{"compound": "NiBaF₆", "space_group": "R3̄m", "method": "DFT-HSE06", "theoretical band gap [eV]": 4.21}
{"compound": "Ti2ZnAl3", "space_group": "R-3m", "method": "DFT-r2SCAN", "remark": "doubtful: a missing or small moment may come from starting with too little spin, or none", "density of states within about 0.2 eV of the Fermi level [states/eV per atom]": 0.575}
{"compound": "InNaS₂", "space_group": "R3̄m", "method": "PBEsol+D3(BJ)", "energy of formation [eV/atom]": -1.06}
{"compound": "NiAlRu₂", "space_group": "Pmm2", "method": "DFT-PBEsol", "remark": "without LO-TO splitting", "top optical phonon [cm-1]": 342}
{"compound": "Co₈N", "space_group": "Fm3̄m", "system": "at the lattice parameters of Mn₈N", "method": "optB86b-vdW", "density of states within about 0.2 eV of the Fermi level [states/eV per atom]": 1.253, "spin polarisation near the Fermi level [%]": -76.44, "largest spin moment on one atom [μB]": 1.974}
{"compound": "Zn₃IrBa", "space_group": "I4mm", "method": "PET-OMAD-S (machine-learned potential)", "remark": "doubtful: it relaxed to a cell whose proportions differ from the given one's by over 8%", "bulk modulus [GPa]": 61}
{"compound": "Ni₄W", "space_group": "R3̄m", "method": "r²SCAN+SOC", "largest spin moment on one atom [μB]": 0.751, "largest orbital moment on one atom, in size [μB]": 0.052}
{"compound": "PtSrSb", "space_group": "P6₃/mmc", "method": "DFT-HSE06", "theoretical band gap [eV]": 0.00}
{"compound": "Ga₃InSb₃As", "space_group": "P3m1", "method": "DFT-PBEsol", "density of states within about 0.2 eV of the Fermi level [states/eV per atom]": 0.066}
{"compound": "β-Sn", "space_group": "I4₁/amd", "observed": "a = 5.831, c = 3.181 Å (β (white tin), body-centred tetragonal), density = 7.3 g/cm³ (A5, 298 K)", "method": "DFT-r2SCAN", "lattice constant a [Å]": 5.875, "lattice constant c [Å]": 3.195, "density [g/cm³]": 7.151, "mean distance to the nearest neighbour [Å]": 3.044, "shortest distance from Sn to its first shell of neighbours [Å]": 3.044, "longest distance from Sn to its first shell of neighbours [Å]": 3.195}
{"compound": "Mg₂Ge", "space_group": "P4/nmm", "method": "DFT-r2SCAN", "resistivity from phonons at 300 K (in the basal plane) [μΩ cm]": 33.40, "resistivity from phonons at 300 K (along c) [μΩ cm]": 83.79, "electron-phonon coupling constant λ": 0.600, "electrons' mean free path at 300 K [nm]": 5.707}
{"compound": "SnCdPb₂Se₄", "space_group": "R3m", "method": "DFT-r2SCAN", "theoretical smallest direct gap [eV]": 0.547}
{"compound": "ZrYF₆", "space_group": "Fm3̄m", "method": "r²SCAN+rVV10", "density of states within about 0.2 eV of the Fermi level [states/eV per atom]": 0.962}
{"compound": "Cs4Sr4P2BiAs", "space_group": "I4mm", "method": "RS-DDH", "theoretical band gap [eV]": 1.92}
{"compound": "AgCo₃NbTa", "space_group": "R3m", "method": "DFT (LDA)", "volume [Å³/atom]": 13.1}
{"compound": "NbTaHfC₃", "space_group": "P3̄m1", "method": "r²SCAN+rVV10", "volume [Å³/atom]": 11.5}